Relaxed structures from a DFT study of interstitial As at the 30° Shockley partial in Si (Fd-3m)

They can include metastable forms and reference structures, such as a clean host or a free molecule. Learned potentials proposed many of the starting structures, and made any amorphous part.

The defect in the perfect supercell (AsSi576, charge +1), relaxed in r2SCAN:
577
Lattice="20.0042 -18.8602 0 20.0042 18.8602 0 0 0 15.3993" pbc="T T T"
Si 20.011 -16.507 0.005
Si 22.234 -15.715 0.001
Si 15.553 -13.358 0.001
Si 22.231 -13.359 0.001
Si 17.781 -12.579 0
Si 24.454 -12.572 0.001
Si 11.107 -10.198 0.002
Si 17.78 -10.22 -0.001
Si 24.452 -10.215 0
Si 13.335 -9.428 0
Si 20.004 -9.435 0
Si 26.676 -9.429 0
Si 13.337 -7.071 0
Si 20.003 -7.077 0
Si 26.674 -7.072 -0.001
Si 8.892 -6.282 0
Si 15.56 -6.288 0
Si 22.226 -6.292 0
Si 28.899 -6.285 0
Si 8.895 -3.926 0.001
Si 15.559 -3.932 0
Si 22.224 -3.935 -0.001
Si 28.892 -3.925 0
Si 4.458 -3.144 0.003
Si 11.117 -3.143 0.001
Si 17.781 -3.147 0
Si 24.445 -3.147 0
Si 31.116 -3.132 0.017
Si 4.468 -0.787 0.007
Si 11.118 -0.786 0.001
Si 17.779 -0.791 -0.001
Si 24.429 -0.789 0.001
Si 31.007 -0.776 0.026
Si 0.084 -0.002 0.034
Si 6.685 0.003 0.003
Si 13.338 -0.002 0
Si 19.999 -0.006 -0.001
Si 26.643 0.005 0.006
Si 6.674 2.36 0.001
Si 13.336 2.355 0.001
Si 20.001 2.35 0
Si 26.654 2.361 0.001
Si 33.293 2.457 0.025
Si 8.895 3.144 0.001
Si 15.558 3.138 0
Si 22.221 3.14 0
Si 35.551 3.14 0.017
Si 28.872 3.157 0.005
Si 8.893 5.501 0.001
Si 15.559 5.495 0.001
Si 22.224 5.496 0
Si 28.883 5.513 0
Si 11.116 6.284 0.001
Si 17.785 6.27 0.002
Si 24.445 6.287 -0.001
Si 31.101 6.31 0.006
Si 11.116 8.642 0.001
Si 17.791 8.623 0.007
Si 24.45 8.644 0
Si 13.339 9.424 0
Si 20.01 9.419 0.002
Si 26.671 9.433 0
Si 13.343 11.783 0.005
Si 20.016 11.776 0.004
Si 26.675 11.79 0.001
Si 15.59 12.496 0.033
Si 22.235 12.569 0.002
Si 22.242 14.926 0.005
Si 17.826 15.686 0.016
Si 35.632 -4.024 0.104
Si 37.9 -0.819 0.106
Si 33.181 0.111 0.199
Si 18.899 -15.717 1.928
Si 18.895 -13.36 1.926
Si 25.565 -13.358 1.926
Si 14.444 -12.57 1.929
Si 21.118 -12.575 1.926
Si 14.447 -10.213 1.925
Si 21.116 -10.218 1.925
Si 27.786 -10.216 1.926
Si 9.997 -9.419 1.927
Si 16.671 -9.432 1.925
Si 23.34 -9.432 1.925
Si 10.003 -7.064 1.925
Si 16.671 -7.075 1.924
Si 23.338 -7.076 1.924
Si 30.007 -7.074 1.926
Si 12.227 -6.286 1.925
Si 18.893 -6.291 1.925
Si 25.561 -6.29 1.925
Si 32.231 -6.292 1.928
Si 5.565 -3.929 1.928
Si 12.228 -3.929 1.924
Si 18.891 -3.934 1.924
Si 25.556 -3.933 1.925
Si 32.226 -3.934 1.936
Si 34.451 -3.164 1.947
Si 7.785 -3.139 1.925
Si 14.45 -3.146 1.924
Si 21.113 -3.15 1.924
Si 27.778 -3.144 1.929
Si 7.79 -0.783 1.928
Si 14.448 -0.789 1.923
Si 21.106 -0.794 1.924
Si 27.739 -0.787 1.937
Si 34.481 -0.807 1.943
Si 3.374 0.001 1.94
Si 10.011 0.001 1.926
Si 16.668 -0.004 1.923
Si 23.324 -0.003 1.926
Si 36.694 0.008 1.948
Si 3.341 2.358 1.928
Si 10.005 2.358 1.926
Si 16.668 2.353 1.925
Si 23.329 2.354 1.925
Si 29.981 2.373 1.931
Si 36.677 2.363 1.935
Si 5.563 3.146 1.926
Si 12.227 3.142 1.926
Si 18.89 3.134 1.925
Si 25.548 3.146 1.926
Si 12.226 5.498 1.926
Si 18.894 5.49 1.927
Si 25.554 5.503 1.924
Si 32.213 5.541 1.936
Si 7.783 6.287 1.926
Si 14.448 6.281 1.926
Si 21.114 6.281 1.925
Si 27.774 6.294 1.926
Si 14.451 8.638 1.928
Si 21.119 8.637 1.927
Si 27.781 8.65 1.925
Si 10.004 9.429 1.926
Si 16.684 9.393 1.94
Si 23.339 9.428 1.925
Si 23.345 11.785 1.927
Si 18.91 12.553 1.936
Si 25.565 12.575 1.926
Si 18.923 14.91 1.946
Si 21.141 15.708 1.936
Si 1.166 -0.795 1.955
Si 29.945 0.014 1.961
Si 32.193 3.193 1.961
Si 16.698 11.74 1.955
Si 17.782 -10.217 3.85
Si 20.005 -9.433 3.85
Si 13.337 -7.071 3.85
Si 20.004 -7.076 3.85
Si 26.672 -7.074 3.85
Si 8.892 -6.277 3.847
Si 15.56 -6.289 3.85
Si 22.227 -6.291 3.85
Si 8.896 -3.923 3.848
Si 15.559 -3.932 3.849
Si 22.223 -3.935 3.849
Si 11.119 -3.142 3.849
Si 17.78 -3.148 3.849
Si 24.445 -3.147 3.85
Si 11.123 -0.786 3.848
Si 17.774 -0.792 3.848
Si 31.111 -0.787 3.849
Si 13.342 -0.001 3.849
Si 19.994 -0.009 3.846
Si 20 2.346 3.847
Si 33.337 2.362 3.849
Si 15.559 3.139 3.85
Si 22.218 3.139 3.847
Si 22.224 5.495 3.848
Si 24.442 6.288 3.847
Si 24.45 8.644 3.848
Si 26.67 9.435 3.848
Si 26.677 11.791 3.849
Si 20.009 -16.505 3.854
Si 22.232 -15.717 3.852
Si 15.558 -13.357 3.852
Si 22.229 -13.36 3.851
Si 17.782 -12.575 3.851
Si 24.452 -12.574 3.85
Si 11.108 -10.198 3.853
Si 24.451 -10.217 3.85
Si 13.335 -9.427 3.85
Si 26.674 -9.431 3.85
Si 28.895 -6.288 3.851
Si 28.892 -3.931 3.852
Si 35.574 -3.936 3.872
Si 4.459 -3.144 3.855
Si 31.114 -3.144 3.858
Si 4.471 -0.787 3.863
Si 24.428 -0.79 3.853
Si 37.796 -0.793 3.872
Si 0.013 -0.002 3.854
Si 6.687 0.003 3.856
Si 26.644 0.003 3.86
Si 33.339 0 3.855
Si 6.673 2.36 3.851
Si 13.337 2.355 3.85
Si 26.657 2.36 3.851
Si 8.895 3.145 3.851
Si 35.561 3.146 3.858
Si 28.876 3.154 3.856
Si 8.893 5.502 3.851
Si 15.559 5.496 3.851
Si 28.884 5.511 3.851
Si 11.116 6.286 3.851
Si 17.786 6.268 3.856
Si 31.103 6.309 3.86
Si 11.116 8.643 3.851
Si 17.792 8.621 3.863
Si 13.339 9.426 3.851
Si 20.01 9.419 3.855
Si 13.341 11.784 3.853
Si 20.018 11.775 3.86
Si 15.566 12.562 3.854
Si 22.238 12.567 3.855
Si 22.244 14.924 3.86
Si 17.793 15.71 3.857
Si 18.895 -15.718 5.777
Si 18.894 -13.361 5.776
Si 25.563 -13.359 5.775
Si 14.444 -12.57 5.775
Si 21.117 -12.575 5.776
Si 14.447 -10.213 5.774
Si 21.116 -10.218 5.775
Si 27.785 -10.216 5.775
Si 9.992 -9.407 5.769
Si 16.67 -9.431 5.775
Si 23.339 -9.432 5.775
Si 10 -7.056 5.772
Si 16.67 -7.075 5.774
Si 23.338 -7.076 5.775
Si 30.008 -7.074 5.776
Si 12.227 -6.284 5.774
Si 18.893 -6.291 5.774
Si 25.56 -6.289 5.775
Si 32.231 -6.289 5.777
Si 5.571 -3.931 5.775
Si 12.228 -3.928 5.775
Si 18.89 -3.934 5.774
Si 25.556 -3.932 5.774
Si 32.232 -3.931 5.78
Si 7.79 -3.14 5.775
Si 14.45 -3.145 5.775
Si 21.112 -3.15 5.774
Si 27.778 -3.144 5.775
Si 34.456 -3.145 5.793
Si 1.12 -0.789 5.78
Si 7.803 -0.784 5.773
Si 14.448 -0.789 5.775
Si 21.097 -0.794 5.771
Si 27.773 -0.787 5.771
Si 34.451 -0.786 5.785
Si 3.345 0 5.778
Si 10.019 0.001 5.774
Si 16.668 -0.005 5.774
Si 23.31 -0.002 5.769
Si 29.998 0.004 5.772
Si 36.677 -0.003 5.793
Si 3.339 2.357 5.777
Si 10.007 2.358 5.775
Si 16.668 2.351 5.774
Si 23.324 2.354 5.772
Si 29.997 2.362 5.772
Si 36.676 2.355 5.78
Si 5.561 3.145 5.776
Si 12.228 3.143 5.775
Si 18.892 3.126 5.773
Si 25.542 3.149 5.77
Si 32.22 3.148 5.772
Si 12.227 5.5 5.775
Si 18.898 5.478 5.773
Si 25.55 5.505 5.772
Si 32.225 5.509 5.771
Si 7.782 6.287 5.775
Si 14.449 6.283 5.775
Si 21.116 6.277 5.774
Si 27.769 6.298 5.77
Si 14.451 8.64 5.776
Si 21.123 8.632 5.775
Si 27.779 8.654 5.772
Si 10.004 9.429 5.775
Si 16.675 9.42 5.778
Si 23.343 9.425 5.774
Si 16.677 11.781 5.779
Si 23.351 11.781 5.775
Si 18.899 12.567 5.779
Si 25.569 12.573 5.775
Si 18.901 14.926 5.784
Si 21.124 15.714 5.779
Si 20.009 -16.505 7.702
Si 22.232 -15.717 7.701
Si 15.557 -13.357 7.7
Si 22.229 -13.36 7.7
Si 17.782 -12.574 7.7
Si 24.452 -12.574 7.7
Si 11.105 -10.188 7.687
Si 17.782 -10.217 7.7
Si 24.451 -10.217 7.7
Si 13.335 -9.426 7.698
Si 20.005 -9.432 7.7
Si 26.673 -9.431 7.7
Si 13.338 -7.07 7.7
Si 20.004 -7.076 7.7
Si 26.672 -7.074 7.7
Si 8.892 -6.279 7.7
Si 15.56 -6.288 7.7
Si 22.226 -6.291 7.699
Si 28.895 -6.288 7.7
Si 8.896 -3.925 7.701
Si 15.559 -3.931 7.7
Si 22.223 -3.935 7.699
Si 28.891 -3.93 7.699
Si 35.567 -3.93 7.722
Si 4.461 -3.144 7.697
Si 11.119 -3.143 7.7
Si 17.781 -3.148 7.7
Si 24.444 -3.147 7.698
Si 31.113 -3.142 7.699
Si 4.48 -0.787 7.685
Si 11.121 -0.786 7.701
Si 17.776 -0.791 7.7
Si 24.418 -0.79 7.686
Si 31.112 -0.784 7.693
Si 37.787 -0.789 7.722
Si 0.008 -0.002 7.704
Si 6.694 0.003 7.692
Si 13.341 -0.002 7.7
Si 19.997 -0.008 7.7
Si 26.627 0.005 7.673
Si 33.343 -0.003 7.717
Si 20 2.347 7.7
Si 6.675 2.36 7.699
Si 13.337 2.354 7.7
Si 26.651 2.362 7.691
Si 33.336 2.361 7.693
Si 8.896 3.145 7.7
Si 15.558 3.137 7.7
Si 22.219 3.139 7.699
Si 35.559 3.146 7.7
Si 28.87 3.159 7.684
Si 8.894 5.502 7.7
Si 15.559 5.494 7.699
Si 22.224 5.495 7.7
Si 28.881 5.515 7.69
Si 11.116 6.286 7.7
Si 17.787 6.262 7.693
Si 24.443 6.287 7.699
Si 31.096 6.324 7.673
Si 11.116 8.643 7.7
Si 17.796 8.612 7.686
Si 24.451 8.643 7.7
Si 13.339 9.426 7.701
Si 20.011 9.416 7.697
Si 26.671 9.434 7.699
Si 13.34 11.784 7.701
Si 20.02 11.773 7.694
Si 26.677 11.79 7.7
Si 15.564 12.566 7.704
Si 22.239 12.566 7.696
Si 22.246 14.923 7.694
Si 17.788 15.712 7.71
Si 18.898 -15.715 9.626
Si 18.895 -13.358 9.625
Si 25.566 -13.357 9.624
Si 14.443 -12.569 9.622
Si 21.119 -12.573 9.626
Si 14.448 -10.212 9.624
Si 21.116 -10.217 9.625
Si 27.785 -10.216 9.625
Si 9.997 -9.42 9.621
Si 16.671 -9.43 9.624
Si 23.34 -9.432 9.625
Si 10.002 -7.065 9.624
Si 16.671 -7.074 9.625
Si 23.337 -7.076 9.624
Si 30.006 -7.074 9.625
Si 12.227 -6.286 9.625
Si 18.893 -6.29 9.625
Si 25.56 -6.289 9.624
Si 32.229 -6.292 9.626
Si 5.566 -3.929 9.624
Si 12.228 -3.929 9.625
Si 18.892 -3.933 9.625
Si 25.556 -3.933 9.624
Si 32.228 -3.934 9.621
Si 7.786 -3.14 9.625
Si 14.45 -3.146 9.625
Si 21.114 -3.149 9.624
Si 27.776 -3.143 9.621
Si 1.185 -0.796 9.585
Si 7.789 -0.784 9.624
Si 14.449 -0.789 9.626
Si 21.107 -0.793 9.624
Si 27.712 -0.786 9.593
Si 3.387 0.002 9.607
Si 10.01 0 9.625
Si 16.669 -0.004 9.625
Si 23.325 -0.003 9.62
Si 29.907 0.018 9.554
Si 3.344 2.359 9.623
Si 10.005 2.357 9.625
Si 16.668 2.352 9.625
Si 23.328 2.354 9.623
Si 29.975 2.378 9.606
Si 36.678 2.36 9.621
Si 5.564 3.147 9.624
Si 12.226 3.14 9.625
Si 18.891 3.134 9.624
Si 25.547 3.146 9.619
Si 32.178 3.227 9.555
Si 12.225 5.496 9.624
Si 18.894 5.49 9.624
Si 25.554 5.503 9.622
Si 32.204 5.565 9.594
Si 7.783 6.287 9.625
Si 14.448 6.279 9.624
Si 21.114 6.28 9.624
Si 27.774 6.295 9.619
Si 14.45 8.635 9.623
Si 21.12 8.636 9.624
Si 27.781 8.651 9.623
Si 10.004 9.428 9.625
Si 16.687 9.379 9.607
Si 23.34 9.427 9.624
Si 16.705 11.722 9.585
Si 23.345 11.784 9.624
Si 18.912 12.55 9.618
Si 25.566 12.574 9.625
Si 18.926 14.908 9.613
Si 21.144 15.708 9.619
Si 34.449 -3.158 9.658
Si 34.446 -0.782 9.679
Si 36.687 0.008 9.659
Si 33.041 0.211 11.332
Si 20.023 -16.495 11.545
Si 22.236 -13.353 11.549
Si 17.779 -12.578 11.549
Si 11.107 -10.199 11.547
Si 24.454 -10.213 11.55
Si 13.335 -9.428 11.549
Si 20.004 -9.435 11.55
Si 26.677 -9.427 11.55
Si 13.337 -7.071 11.55
Si 20.003 -7.077 11.55
Si 26.674 -7.07 11.55
Si 8.892 -6.282 11.549
Si 15.56 -6.288 11.55
Si 22.226 -6.292 11.55
Si 28.898 -6.282 11.549
Si 35.617 -4.096 11.496
Si 8.895 -3.926 11.55
Si 15.559 -3.932 11.55
Si 22.224 -3.935 11.549
Si 11.117 -3.143 11.55
Si 17.781 -3.147 11.549
Si 24.445 -3.146 11.549
Si 31.117 -3.122 11.534
Si 4.465 -0.787 11.549
Si 11.118 -0.786 11.55
Si 17.778 -0.791 11.549
Si 24.43 -0.789 11.547
Si 30.936 -0.767 11.493
Si 37.961 -0.781 11.497
Si 0.138 0.014 11.51
Si 13.339 -0.002 11.55
Si 19.999 -0.006 11.549
Si 26.646 0.005 11.541
Si 20.001 2.35 11.549
Si 26.654 2.361 11.545
Si 33.261 2.52 11.495
Si 15.558 3.138 11.55
Si 22.221 3.139 11.548
Si 35.543 3.135 11.535
Si 28.872 3.157 11.538
Si 22.224 5.496 11.549
Si 28.883 5.513 11.545
Si 24.445 6.287 11.548
Si 31.102 6.308 11.541
Si 11.112 8.635 11.549
Si 17.791 8.626 11.549
Si 24.45 8.643 11.549
Si 20.01 9.418 11.55
Si 26.671 9.433 11.548
Si 13.337 11.769 11.545
Si 20.016 11.774 11.549
Si 26.675 11.79 11.549
Si 15.593 12.439 11.509
Si 22.236 12.568 11.55
Si 22.243 14.925 11.55
Si 17.822 15.688 11.539
Si 22.242 -15.707 11.551
Si 15.552 -13.362 11.552
Si 24.458 -12.568 11.55
Si 17.78 -10.219 11.55
Si 28.894 -3.923 11.551
Si 4.458 -3.144 11.55
Si 6.682 0.002 11.55
Si 6.672 2.358 11.55
Si 13.337 2.355 11.55
Si 8.894 3.142 11.55
Si 8.891 5.499 11.55
Si 15.559 5.495 11.55
Si 11.113 6.28 11.55
Si 17.785 6.272 11.55
Si 13.333 9.414 11.551
As 35.457 -1.495 12.678
Si 33.751 -0.287 13.438
Si 18.89 -15.731 13.474
Si 18.891 -13.368 13.474
Si 25.566 -13.356 13.475
Si 14.441 -12.571 13.475
Si 21.117 -12.579 13.475
Si 14.446 -10.213 13.474
Si 21.114 -10.221 13.475
Si 27.788 -10.212 13.475
Si 9.997 -9.419 13.474
Si 16.67 -9.432 13.475
Si 23.338 -9.434 13.475
Si 10.002 -7.065 13.474
Si 16.671 -7.074 13.474
Si 23.337 -7.077 13.474
Si 30.014 -7.068 13.473
Si 12.226 -6.286 13.475
Si 18.893 -6.291 13.474
Si 25.56 -6.289 13.475
Si 32.242 -6.279 13.474
Si 5.566 -3.93 13.476
Si 12.227 -3.929 13.475
Si 18.892 -3.934 13.474
Si 25.556 -3.932 13.474
Si 32.223 -3.901 13.478
Si 34.553 -3.494 13.528
Si 7.786 -3.141 13.475
Si 14.449 -3.145 13.475
Si 21.114 -3.149 13.474
Si 27.778 -3.14 13.475
Si 1.153 -0.791 13.479
Si 7.79 -0.785 13.475
Si 14.448 -0.788 13.475
Si 21.107 -0.792 13.474
Si 27.739 -0.783 13.477
Si 3.366 0.001 13.481
Si 10.01 0 13.475
Si 16.669 -0.004 13.474
Si 23.325 -0.002 13.473
Si 29.945 0.026 13.474
Si 37.039 0.021 13.53
Si 3.343 2.359 13.476
Si 10.005 2.357 13.475
Si 16.669 2.353 13.475
Si 23.329 2.355 13.473
Si 29.971 2.38 13.472
Si 36.647 2.353 13.478
Si 5.565 3.147 13.476
Si 12.226 3.141 13.475
Si 18.892 3.134 13.474
Si 25.549 3.146 13.472
Si 32.182 3.192 13.475
Si 12.226 5.497 13.475
Si 18.895 5.489 13.475
Si 25.554 5.503 13.473
Si 32.209 5.541 13.477
Si 7.785 6.289 13.475
Si 14.448 6.28 13.476
Si 21.115 6.28 13.474
Si 27.774 6.294 13.472
Si 14.451 8.636 13.476
Si 21.12 8.636 13.476
Si 27.78 8.65 13.474
Si 10.009 9.431 13.475
Si 16.682 9.401 13.48
Si 23.34 9.427 13.475
Si 16.691 11.751 13.479
Si 23.345 11.784 13.475
Si 18.906 12.556 13.476
Si 25.566 12.574 13.475
Si 18.919 14.913 13.473
Si 21.137 15.712 13.477
